Crystal	Space group	Case	measured	Functional	Remark	Result
TaMoN2	P3m1, #156	-	-	AM05	-	electronic density of states near the Fermi level (within about 0.2 eV) 0.326 states/eV per atom
As3N5	Imm2	+2.4% biaxial strain in the (100) plane, other dimensions held	-	r2SCAN+rVV10	-	hole eff. mass (directional harmonic avg.) 1.375 mₑ; total energy per atom referenced to zero strain 6.453 meV/atom; average in-plane stress (tensile positive) 4.027 GPa
WNbSe2Te2	P-6m2, #187	-	-	DFT-r2SCAN	-	calculated bandgap 0.00 eV
ordered Sn0.5Ge0.5O	-	isolated sheet	-	RPBE	doubtful	electron affinity (EA) 3.31 eV
ordered CaSe0.5Te0.5	R-3m, #166	-1% biaxial strain parallel to (10-10)	-	HSE06@PBE	-	calculated bandgap 2.45 eV
hafnium(IV) oxide	P4_2/nmc, #137	-	HfO2 (phase not stated): electronic permittivity = 4 (refractive index squared), refractive index = 1.95 (infrared)	DFT-PBE	-	orientationally averaged electronic relative permittivity εr,∞ 5.024; long-wavelength refractive index n∞ averaged over polarisation directions 2.241; optical anisotropy Δn (ne − no) -0.119
ordered InSb0.5As0.5	P-4m2, #115	-	-	DFT-r2SCAN	-	elastic stiffness c44 31.92 GPa; Poisson's ratio (Voigt–Reuss–Hill average) 0.287; Vickers hardness HV from an empirical formula 3.713 GPa; longitudinal sound velocity vl (polycrystalline) 3.849 km/s; speed of sound (shear waves, polycrystal) 2.102 km/s; Debye temperature (elastic) 220.3 K
TaNbC2	Imm2	on the lattice of TaMoC2	-	DFT-PBEsol	-	avg. NN distance rNN 2.218 Å; average distance from the Nb site to its 6 nearest neighbors 2.219 Å
Fe3NiO	Pm-3m	on the lattice of Fe3NiN	-	DFT (LDA)	-	density of states at the Fermi level 1.223 states/eV per atom; spin polarization near the Fermi level -42.00 %; maximum local spin moment 1.873 μB
K2VPO6	Fm-3m, #225	under an applied pressure of 9 GPa	-	DFT-PBE	-	frequency of the lowest Γ-point optical mode (negative values denote imaginary frequencies) -165.0 cm-1; optical anisotropy Δn (ne − no) 0.000
ditantalum pentoxide	Pmm2, #25	+3.6% biaxial strain parallel to (001)	unstrained Ta2O5 (phase not stated): band gap = 4.2 eV (300 K)	DFT (LDA)	-	calculated bandgap 1.70 eV
Pb2SrZr3O9	P4/mmm, #123	-	-	SevenNet-l3i5 (machine-learned potential)	without LO-TO splitting	highest phonon wavenumber at q = 0 (without LO–TO splitting) 733 cm-1